Formula  Method  Stark shift of the gap [meV]
H|Ge1Si1|H at −2.5% strain with 6×10¹² holes per cm²  Quantum ESPRESSO (PBE, charged gate)  61